Calculated properties

amorphous HfO2 surface at a coverage of 6.7 F atoms per nm², F atom (bonded to Mo; one of 3 alike) of intact adsorbed MoF6, coverage 0.84 per nm² / HSE06 ΔSCF on r²SCAN+rVV10 geometries (remark: its lab check passed, but had no case like this; one small patch, and a learned potential made the glass; the surface is metastable, as it has a lower form; a bond of the surface opens; less sure, as electrons probably drifted into a level that the hole pulls down) / F 1s core ionization energy (relative to the vacuum level of the surface with no adsorbate, calibrated using one experimental peak): 690.68 eV